Calculated properties

r2SCAN+SOC gives a neutral Hf-on-Zr antisite defect (next to 4 C and 2 N) in HfZrCN (space group I4̄m2, tetragonal) (32-atom cell) a density of states within about 0.4 eV of the Fermi level of 0.228 states/eV per atom. DFT-PBEsol gives a neutral Mn monovacancy (next to 10 Mn and 2 Si) in Mn₅Si (space group P6̄2m, hexagonal) (36-atom cell) a density of states within about 0.4 eV of the Fermi level of 1.148 states/eV per atom. OFR2 predicts that a neutral Ca-on-Mg antisite defect in Ca₂Mg₆Y (space group P6/mmm, hexagonal) (27-atom cell) has a density of states within about 0.4 eV of the Fermi level of 0.845 states/eV per atom. DFT-PBEsol gives PtPdAuBi (space group F4̄3m, cubic) (remark: doubtful) a density of states within about 0.4 eV of the Fermi level of 0.401 states/eV per atom. LDA+U+SOC gives Au substituting for Os in GdOs2Si2 (space group I4/mmm) (1 in 10) a density of states within about 0.4 eV of the Fermi level of 0.480 states/eV per atom, a net spin moment of the cell of 35.27 μB, a largest spin moment on one atom of 6.865 μB and a largest orbital moment on one atom, in size of 0.005 μB. BEEF-vdW predicts that a Sn dopant on a Ga site in Sr₂GaAl₇ (space group P4̄m2, tetragonal) (1 in 4) has a density of states within about 0.4 eV of the Fermi level of 0.274 states/eV per atom. r2SCAN+rVV10 predicts that a Cu dopant on a Ni site (site 1 of 5) in Fe₃CoNi₁₂ (space group P4/mmm, tetragonal) (8.33% Cu) has a density of states within about 0.4 eV of the Fermi level of 0.746 states/eV per atom, a spin polarisation near the Fermi level of -62.83 %, a net spin moment of the cell of 19.22 μB and a largest spin moment on one atom of 3.206 μB. r2SCAN+rVV10 gives Pb substituting for Bi in Pd3Bi2MnO8 (space group P-1) (1 in 4) a density of states within about 0.4 eV of the Fermi level of 0.099 states/eV per atom, a spin polarisation near the Fermi level of 6.79 %, a net spin moment of the cell of 5.858 μB and a largest spin moment on one atom of 2.647 μB.